First-principles data

V_O filled by one H in amorphous In-Si-O, In:Si = 14:1, H bound to a pair of In atoms at distances of 1.82 and 2.10 Å, q = +1, no O closer to H than the one at 2.68 Å
functional: DFT (r2SCAN)
remark: a learned potential made the glass; this method's wavenumbers just missed their lab check
highest harmonic vibrational frequency of H: 1415 cm-1
net Bader charge of H: -0.42 e

V_O containing one H in amorphous In_3Mg_1Zn_2O_x, H bound to a pair of In atoms at distances of 1.94 and 2.11 Å, q = +1, no O closer to H than the one at 2.72 Å
functional: DFT (r2SCAN)
remark: a learned potential made the glass; this method's wavenumbers just missed their lab check
highest harmonic vibrational frequency of H: 1071 cm-1
net Bader charge of H: -0.45 e

H atom trapped in an O vacancy in amorphous In-Ga-Sn-Zn oxide (In:Ga:Sn:Zn = 2:1:1:2), total charge +1, r(H–Zn) = 1.66 Å, r(H–Ga) = 1.74 Å, r(H···O) = 2.70 Å to the nearest O
functional: DFT (r2SCAN)
remark: a learned potential made the glass; this method's wavenumbers just missed their lab check
highest harmonic vibrational frequency of H: 1551 cm-1
net Bader charge of H: -0.47 e

H_i in a-In-Al-Zn-O (In:Al:Zn = 3:1:2), total charge -1, r(H–Zn) = 1.70 Å, r(H–In) = 2.03 Å, r(H···O) = 2.68 Å to the nearest O
functional: DFT (r2SCAN)
remark: a learned potential made the glass; this method's wavenumbers just missed their lab check
highest harmonic vibrational frequency of H: 1429 cm-1
net Bader charge of H: -0.48 e

hydrogen interstitial (H_i) in amorphous In-W oxide with In:W = 5:1, In-bound H in charge state -1, bond length 1.74 Å, min. H···O separation 2.52 Å
functional: DFT (r2SCAN)
remark: a learned potential made the glass; this method's wavenumbers just missed their lab check
highest harmonic vibrational frequency of H: 1647 cm-1
net Bader charge of H: -0.35 e

interstitial H in amorphous In-Sn oxide (In:Sn = 5:1), charge -1, with H bonded to In at 1.81 Å, In at 2.21 Å, and 2.69 Å from the nearest O
functional: DFT (r2SCAN)
remark: a learned potential made the glass; this method's wavenumbers just missed their lab check
highest harmonic vibrational frequency of H: 1498 cm-1
net Bader charge of H: -0.45 e

V_O containing one H in amorphous In_3Hf_1Zn_2O_x, H bound to a pair of Hf atoms at distances of 1.94 and 1.97 Å, q = -1, no O closer to H than the one at 2.38 Å
functional: DFT (r2SCAN)
remark: a learned potential made the glass; this method's wavenumbers just missed their lab check
highest harmonic vibrational frequency of H: 1795 cm-1
net Bader charge of H: -0.60 e

an O vacancy holding one H in amorphous In-Ga-Mg oxide (In:Ga:Mg = 1:1:1), charge -1, with H bonded to In at 1.76 Å, Mg at 2.12 Å, and 2.82 Å from the nearest O
functional: DFT (r2SCAN)
remark: a learned potential made the glass; this method's wavenumbers just missed their lab check
highest harmonic vibrational frequency of H: 1665 cm-1
net Bader charge of H: -0.49 e

an O vacancy holding one H in amorphous Sn-Zn oxide (Sn:Zn = 1:1), charge -1, with H bonded to Sn at 1.70 Å, and 2.46 Å from the nearest O
functional: DFT (r2SCAN)
remark: a learned potential made the glass; this method's wavenumbers just missed their lab check
highest harmonic vibrational frequency of H: 1951 cm-1
net Bader charge of H: -0.35 e